Formula & Case & Functional & Remark & Result \\
\hline
SiH$_{4}$ on α-cristobalite SiO$_{2}$(101) with 4.9 Si-CH$_{3}$/nm² & coverage 0.61 × 10¹⁴ cm⁻², molecular state & ωB97M-V//r2SCAN+rVV10 & not checked against measurements & adsorption energy (negative if bound) -0.20 eV \\
cyclo[C(CH2CH3)(SiH3)CHCHCHCH] adsorbed on Ni/Si-terminated NiSi(010) (axes b < a < c) & - & r2SCAN+rVV10//rev-vdW-DF2 & the same calculation in rev-vdW-DF2 missed its lab check & adsorption energy (negative if bound) -3.23 eV; formation energy (against CH4(g), SiH4(g) and H2(g)) 4.94 eV \\
MeCpH adsorbed on Ru(0001) & MeCpH: 1-methylcyclopentadiene & r2SCAN+rVV10//rev-vdW-DF2 & the same calculation in rev-vdW-DF2 missed its lab check & adsorption energy (negative if bound) -2.78 eV; formation energy (against CH4(g) and H2(g)) 4.53 eV \\
adsorption system of NH on hydroxylated Al$_{2}$O$_{3}$(0001) (α phase), 15.3 bridging OH nm^-2 & coverage 0.73 × 10¹⁴ cm⁻², molecular state & HSE06-D3//r2SCAN+rVV10 & not checked against measurements; at best metastable, as a reacted form is lower in r2SCAN+rVV10 & adsorption energy (negative if bound) -0.53 eV \\
SiI4 adsorbed on hydroxylated monoclinic HfO2(-111), with 2.3 terminal OH and 2.3 bridging OH per nm² & coverage 0.76 per nm², intact & r2SCAN+rVV10 & not checked against measurements; partly dissociated, with a bond stretched by over 18%; at best metastable, as a reacted form is lower in r2SCAN+rVV10 & adsorption energy (negative if bound) -1.36 eV \\
AlMe3 adsorbed on Si(100)-(2×1), with one H on each dimer atom & coverage 0.85 per nm², intact & RPBE-D3//r2SCAN+rVV10 & not checked against measurements; counts from the monomer, though the vapour can be largely dimers & adsorption energy (negative if bound) -0.44 eV \\
Hf(OMe)4 adsorbed on bare TiN(100) & coverage 0.86 × 10¹⁴ cm⁻², molecular state & vdW-DF2 & the same calculation in r2SCAN+rVV10 missed its lab check; counts from the monomer, though the vapour can be largely dimers & adsorption energy (negative if bound) -2.85 eV \\
chd adsorbed on Al-terminated RuAl(100) & chd: 1,3-cyclohexadiene & r2SCAN+rVV10//rev-vdW-DF2 & the same calculation in rev-vdW-DF2 missed its lab check & adsorption energy (negative if bound) -1.69 eV; formation energy (against CH4(g) and H2(g)) 5.71 eV \\